Calculated properties

At the HSEsol level, Nb2VCr21 (C2/m) (remark: doubtful: it includes the strain energy of another functional's geometry) shows a ΔE_mix vs. P4/mmm VCr7 and P4/mmm NbCr7 of 3.302 meV atom⁻¹.